First-principles data

| Compound | Space group | Case | Method | Result |
|---|---|---|---|---|
| LiTiPb2O6 | R3 | +1.5% uniaxial strain along [1-100] | DFT-r2SCAN | electronic DOS in a window of about ±0.2 eV centered on the Fermi energy 0.273 states/eV per atom; energy difference ΔE with respect to the unstrained lattice 1.220 meV atom⁻¹; uniaxial stress (+ tensile, − compressive) 2.189 GPa |
| orthorhombic Ga₂AlN₂Sb | Imm2 | using the Ga₂AlN₂As cell parameters | DFT-r2SCAN | electronic DOS in a window of about ±0.2 eV centered on the Fermi energy 0.203 states/eV per atom |